Calculated properties

* CaMgZnSi2 in I-4m2: DFT-PBEsol density of states within about 0.2 eV of the Fermi energy 0.355 states/eV per atom, VRH shear modulus G 29.66 GPa, Hill-averaged Young's modulus 77.15 GPa, elastic modulus C11 103.6 GPa, elastic modulus C12 37.05 GPa, elastic modulus C13 45.33 GPa
* cubic Pd6Mg2B in Fm-3m: DFT-r2SCAN density of states within about 0.2 eV of the Fermi energy 0.296 states/eV per atom, VRH shear modulus G 55.05 GPa, Hill-averaged Young's modulus 147.5 GPa, elastic modulus C11 207.0 GPa, elastic modulus C12 126.5 GPa, elastic modulus C44 67.90 GPa